First-principles data

Q: What does DFT (r2SCAN) give for Y4RuIn2 (#12)?
A: The theoretical band gap is 0.0 eV.

Q: What does GW (G0W0 from HSE06) give for ordered HgGe0.5Si0.5As2 (#82)?
A: The theoretical band gap is 0.1 eV.

Q: What does hybrid DFT (HSE06) give for ScTi9N9 (#2)?
A: The theoretical band gap is 0.0 eV.

Q: What does DFT (r2SCAN) give for Ti2VCo (#123)?
A: The theoretical band gap is 0.0 eV.

Q: What does hybrid DFT (HSE06) give for Zn2InPN4 (#31)?
A: The theoretical band gap is 2.8 eV.

Task: estimate the hybrid DFT (HSE06) result for Sr3US6 (#167).
Answer: theoretical band gap 2.1 eV

Q: What does hybrid DFT (HSE06) give for Er2SiO5 (#14) (remark: 4f levels left out)?
A: The theoretical band gap is 6.5 eV.

Q: What does hybrid DFT (HSE06) give for TlCaBiO4 (#74)?
A: The theoretical band gap is 2.1 eV.

Q: What does hybrid DFT (HSE06) give for Co2Pt (#139)?
A: The theoretical band gap is 0.0 eV.

Task: estimate the hybrid DFT (HSE06) result for C16H16BrNO2 (P-1).
Answer: theoretical band gap 4.2 eV

Q: What does hybrid DFT (HSE06) give for MgSc4S5 (#87)?
A: The theoretical band gap is 0.0 eV.

Q: What does DFT (r2SCAN) give for Ti2CSb (R-3m)?
A: The theoretical band gap is 0.0 eV.

Q: What does r2SCAN+U+rVV10 give for Fr2MnI4 (#11)?
A: The theoretical band gap is 3.7 eV.

Q: What does hybrid DFT (HSE06) give for Sr5Hf3F22 (#18)?
A: The theoretical band gap is 8.7 eV.

Task: estimate the hybrid DFT (HSE06) result for La3YP4 (#13).
Answer: theoretical band gap 0.0 eV

Q: What does hybrid DFT (HSE06) give for AgMg4(AsO4)3 (I-42d)?
A: The theoretical band gap is 3.9 eV.